Calculated properties

amorphous GaZnO_x (Ga/Zn = 1/5), O atom (bonded to 2 Ga and 2 Zn; 3.45 Å from the defect) at interstitial H (charge -1; as H on metal; nearest metals Zn at 1.7 Å, Zn at 1.8 Å, Zn at 2.9 Å, Zn at 3.0 Å and Ga at 3.1 Å) by DFT (r2SCAN) (remark: not checked against measurements; a learned potential made the glass; usually not the lowest form at this charge; without the cell's charged background, about 0.2 eV higher per unit of positive charge; with the core hole its sign may differ) -> initial-state O 1s binding-energy shift (relative to its element's mean in the defect-free film) 0.28 eV, initial-state O 1s binding-energy shift (relative to the same atom without the defect) 0.23 eV
Ge, Bi–Ga complex (Bi_{Ge}–Ga_{Ge}), at the measured lattice, charge 0, atom: Ge with 1 Ga at 2.40 Å and 3 Ge at 2.44 Å, 2.4 Å from the defect by HSE06 ΔSCF on r²SCAN geometries (remark: such values missed their lab check; one k-point can split like atoms by about 0.3 eV) -> core-level Ge 2p binding-energy shift (relative to the perfect crystal) -0.29 eV
Ag (Fm-3m), free-standing (111) slab, 0.71 nm thick,, 3 atomic layers, with 6.9 N atoms/nm² adsorbed in an ordered layer on the top face by PBEsol on rescaled r²SCAN geometries -> density of states at the Fermi level (per atom of the conductor) 0.423 states/(eV atom)
polar orthorhombic (Pca21) HfO2 with Sr on 6.25% of the cation sites and Mo on 6.25% of the cation sites, stress-free, one quasi-random Hf28Sr2Mo2O64 cell by r²SCAN+rVV10 -> effective coordination number of O 3.2, mean bond length of O 2.113 Å
monoclinic HfO2 (P21/c), Si–W complex (Si_{Hf}–W_{Hf}), net spin 1 μB at charge -1 and 2 μB at charge -2, in a metastable form at charge -1 by DFT (r2SCAN) (remark: may be a broken-symmetry spin state; the host also self-traps holes; such values missed their lab check) -> emission width at 0 K (hole capture at charge -2) 0.48 eV
gaseous SiHCl2, name: dichlorosilyl radical by binary-encounter-Bethe (BEB) theory on G0W0 levels//ωB97X-D3(BJ) (remark: this method missed its lab check) -> peak total electron-impact ionization cross section 10.4 Å²
A-type La2O3, Sr–H complex (Sr_{La}–H_{i}), in its lowest form at each charge by DFT (r2SCAN) (remark: the pair may not be bound; not checked against measurements) -> lowest principal value of the elastic dipole (positive if it expands the crystal) (charge -2, Fermi level at the valence band top) 1.0 eV, middle principal value of the elastic dipole (positive if it expands the crystal) (charge -2, Fermi level at the valence band top) 9.7 eV, highest principal value of the elastic dipole (positive if it expands the crystal) (charge -2, Fermi level at the valence band top) 10.1 eV
TiAl (P4/mmm), free-standing (111) slab, 1.39 nm thick,, indices of the four-atom cell, 6 atomic layers by DFT (r2SCAN) (remark: not checked against measurements; magnetic here, unlike the bulk, perhaps spuriously) -> excess energy over the bulk crystal (0 K) 0.244 eV/atom, excess energy per nominal surface area (0 K) 1.69 J/m²
rearranged bare C54-TiSi2(001) carrying 15.3 adsorbed O per nm², removal of one surface atom as TiO2(g), 1.57 nm² cell by rev-vdW-DF2//r²SCAN+rVV10 (remark: not checked against measurements; a rebuilt layer, which a real surface needn't reach; an upper bound) -> removal energy (at the easiest site found, with any ligands taken from the surface) 7.58 eV
SiH3SiH2 on the Si-terminated CoSi2(111) surface bearing 1.3 N,N′-diisopropylacetamidinate ligands per nm², 1.49 nm² cell, iPr-amd: N,N'-diisopropylacetamidinate by rev-vdW-DF2 -> net Bader charge on the adsorbate -0.12 e, work function change on adsorption -0.03 eV, highest harmonic wavenumber of the adsorbate 2124 cm-1
gaseous IrH(SiCl3)(MeCp) by ωB97X-D3(BJ) -> dipole moment 4.33 D
Si (Fd-3m), Mg_i at the core of the undissociated 60° dislocation, Burgers vector 1/2⟨110⟩, line along ⟨110⟩, glide plane (111), core structure: glide set, with a 5/7 ring and its core atoms paired along the line, one defect per 15.4 Å of line by DFT (r2SCAN) (remark: this method missed its lab check) -> binding energy to the dislocation (positive if they attract, Fermi level 0.21 eV above the valence band) 1.15 eV, binding energy to the dislocation (positive if they attract, Fermi level 0.34 eV above the valence band) 1.31 eV
Si diffusion along the Σ3(112)[1-10] symmetric tilt GB in bcc Mo by RPBE (remark: the same calculation in r2SCAN missed its lab check) -> activation energy including any defect formation (along [1-10]) 3.62 eV, activation energy including any defect formation (along [11-1]) 3.54 eV, activation energy in the easiest direction minus the bulk's -0.24 eV, activation energy in the easiest direction minus the bulk's, plus the segregation energy -0.42 eV
AlN, Li–S complex (Li_{Al}–S_{N}), charge +2, spin 3/2, about C3v symmetry, nucleus: S with 3 Al at 2.27 Å and 1 Li at 2.30 Å, part of the defect, 2.98 Å from the atom with the most spin by hybrid DFT (HSE06) (remark: the ground state is unsure) -> quadrupole coupling eQVzz/h of ³³S -3.71 MHz, field-gradient asymmetry η 0.00, net spin on the atom (in its Voronoi cell) 0.168 electrons, net s spin on the atom (in its PAW sphere) 0.017 electrons, net p spin on the atom (in its PAW sphere) 0.113 electrons, net d spin on the atom (in its PAW sphere) 0.003 electrons
NbAl3 (I4/mmm), interstitial Cl, another low site, Cl next to 5 Al and 1 Nb, host Al displaced off the lattice sites, 1.43 Å from the nearest ideal Al site by DFT (r2SCAN) -> vibrational energy ħω of Cl in the fixed host (lowest of three modes) 24 meV, vibrational energy ħω of Cl in the fixed host (middle of three modes) 38 meV, vibrational energy ħω of Cl in the fixed host (highest of three modes) 46 meV
the aqueous equilibrium [Ag(C3H4N2)(OH)] + C3H3N2⁻ ⇌ [Ag(C3H3N2)2]⁻ + H2O, ligand, in any protonation state: imidazole by ωB97M-V/C-PCM//B3LYP-D4 with no outer waters (remark: the same calculation in ωB97M-V/SMD missed its lab check) -> log10 of the binding constant at 25 °C 10.8
Y2O3 in non-crystalline form, one Ar atom, at one cell's bottleneck, centred 1.69 Å from the nearest atom of the undisturbed glass, closest contact Ar to O 2.68 Å by r²SCAN on r²SCAN+rVV10 geometries (remark: not checked against measurements; a learned potential made the glass; bonds of the glass change; what the saddle joins is unconfirmed; a lower path may be missing; the top is approximate, as no saddle converged) -> barrier to permeation (highest point of the easiest path through the glass, relative to the free gas) 4.15 eV, barrier to diffusion (highest point of the easiest path through the glass, relative to the lowest site) 3.29 eV
4H-SiC, As–Cl complex (As_{Si}–Cl_{C}), 4H polytype, charge -1, spin 1/2, on the hexagonal site of C and the hexagonal site of Si, about C1 symmetry, nucleus: Si with 4 C at 1.88 to 1.89 Å, 2.66 Å from the atom with the most spin by hybrid DFT (HSE06) -> net spin on the atom (in its Voronoi cell) 0.062 electrons, net s spin on the atom (in its PAW sphere) 0.002 electrons, net p spin on the atom (in its PAW sphere) 0.003 electrons, net d spin on the atom (in its PAW sphere) 0.014 electrons
Al(C2H5)2 adsorbed on Al/Ru-terminated RuAl(110) by rev-vdW-DF2 (remark: this method missed its lab check) -> formation energy (against Al(s), CH4(g) and H2(g)) 0.92 eV
W (Im-3m), Al_W-O_i pair, 108-site supercell, 4.28 Å apart, sharing 1 host neighbour, O beside 4 W by DFT (r2SCAN) -> shortest O-W distance 1.96 Å
amorphous 1:3:6 indium-gallium-zinc oxide, O atom (bonded to 1 In, 1 Ga and 1 Zn; 2.98 Å from the defect) at an O vacancy holding one H (charge +1; as H on metal; the missing O was bonded to 1 Ga and 3 Zn; nearest metals Ga at 1.7 Å, Zn at 2.0 Å, Zn at 2.1 Å, Zn at 2.6 Å and Zn at 3.4 Å) by LAK on r²SCAN geometries (remark: such values missed their lab check; a learned potential made the glass) -> quadrupole coupling C_Q of ¹⁷O 4.59 MHz
ZrCl4 adsorbed on α-cristobalite SiO2(101) with 4.9 Cl per nm², coverage 0.61 per nm², intact by ωB97M-V//r²SCAN+rVV10 (remark: not checked against measurements) -> adsorption energy (negative if bound) -0.46 eV
amorphous 1:2:1 indium-gallium-zinc oxide, Ga atom (bonded to 4 O at 1.82 to 1.87 Å), defect-free, quenched sample 5 by LAK on r²SCAN geometries (remark: such values missed their lab check; a learned potential made the glass) -> quadrupole coupling C_Q of ⁷¹Ga 17.0 MHz
breaking of the Sc-O bond in a cluster model of Sc2O3, Sc(OH)F(H2O)-OSc(OH)2(H2O), by HF with H3O⁺ participation in the aqueous phase, 3 further explicit waters, etchant at 1 mol/L, its parts already together, a path on which the metal first binds the new group by ωB97M-V/C-PCM//B3LYP-D4 (remark: this method missed its lab check; another path, with a much lower barrier, may be taken instead; the metal has fewer neighbors than in many solids, so may react far more easily than its film; the metal may hold too few waters; ωB97M-V's barriers on metals are below measured ones; forms with a further bridge, which can be much lower, were left out) -> Gibbs energy barrier at 25 °C (largest rise from the reactants or any minimum reached first) 38.3 kJ/mol, log10 of the Eyring rate per bond in s⁻¹ (25 °C, 1 mol/L of preassociated etchant) 6.1
acid hydrolysis of the Si–C bond in the low-k organosilicate cluster model Si(OH)3-CH3 by aqueous H3O⁺, 4 further explicit waters, etchant at 1 mol/L, dissociative path by PBE0-D3(BJ)/SMD//B3LYP-D4 (remark: this method missed its lab check; no saddle was found, so a constrained structure stands in for it; probably too high, as the hydronium must stay beside the bond) -> Gibbs energy of the third transition state relative to the separated reactants (Si-O forms and 2 H transfers, 25 °C) 142.1 kJ/mol
clean (0001) surface of β-Si3N4, surface Si atom (bonded to 3 N and H; 0.4 Å below the adsorbate-free surface's top heavy atom) beside intact adsorbed SiH3(NiPr2), coverage 0.67 per nm² by PBEsol ΔSCF on r²SCAN+rVV10 geometries (remark: its lab check passed, but had no case like this; the surface is metastable, as it has a lower form; at best metastable, as a reacted form is lower) -> core-level Si 2p3/2 binding energy (from the vacuum level of the adsorbate-free surface, calibrated to one measured line) 106.86 eV, core-level Si 2p3/2 binding-energy shift (relative to the substrate's own line) 0.13 eV
a 2-atom Rh cluster on bare IrO2(110), lowest form found, unreacted with the surface by DFT (PBEsol) (remark: the same calculation in r2SCAN+rVV10 missed its lab check; may include a change of the surface itself; the thin slab distorts) -> binding energy per atom against isolated adatoms (positive if bound) 0.73 eV, energy to detach one atom as an isolated adatom 1.46 eV, energy per atom relative to the bulk metal 1.66 eV, binding energy per atom against free atoms (positive if bound) 5.01 eV
amorphous In-Ga-Zn oxide (In:Ga:Zn = 5:1:3), O atom (bonded to 3 In; to 4 In without the defect; 3.01 Å from the defect) at an O vacancy (charge +2; the missing O was bonded to 2 In and 2 Zn; nearest metals Zn at 2.4 Å, In at 2.6 Å, Zn at 2.6 Å, In at 2.7 Å and In at 3.3 Å) by DFT (r2SCAN) (remark: such values missed their lab check; a learned potential made the glass; includes a lasting rearrangement of the glass) -> quadrupole coupling C_Q of ¹⁷O 4.88 MHz, field-gradient asymmetry η 0.37
amorphous AlF3 (a-AlF3), reaction Al(py)* + 3 F* → Al vacancy + AlF3(py)(g) (py = pyridine) at a top Al atom (originally bonded to 5 F), 1.39 nm² cell by r²SCAN+rVV10 (remark: not checked against measurements; one site of one small amorphous model) -> desorption energy of the etch product 3.70 eV
reaction Ru(hfac)2(CO)2* → Ru(hfac)(CO)2* + hfac* on Ru(0001) precovered with 0.6 hfac per nm², 1.59 nm² cell, hfac: hexafluoroacetylacetonate by harmonic transition-state theory on r²SCAN+rVV10//rev-vdW-DF2 (remark: the same calculation in rev-vdW-DF2 missed its lab check on clean surfaces' barriers; an adsorbed state may be short-lived; DFT didn't follow the whole path; may be too fast, as any rise to the separated fragments isn't counted) -> log10 of the forward rate constant in s⁻¹ (200 °C) -0.3, log10 of the forward rate constant in s⁻¹ (300 °C) 2.2, log10 of the forward rate constant in s⁻¹ (400 °C) 4.0
V_Si near the interface of HfO2/SiO2 on Si(110), 6.5 Å into the Si from interface 4, the lower (110) face of Si against SiO2, at a site bonded to 4 Si, Fermi level at the VBM of Si, against Si by DFT (r2SCAN) (remark: one site in one model; not checked against measurements) -> formation energy (charge 0) 3.95 eV
gaseous Ti(OtBu)4⁻, doublet, anion of: tetrakis(tert-butoxo)titanium by ωB97X-D3(BJ) -> Hirshfeld charge on the Ti atom 0.46 e, Hirshfeld charge on each tert-butoxo ligand -0.36 e, Hirshfeld spin population on the Ti atom 0.87, Hirshfeld spin population on each tert-butoxo ligand 0.03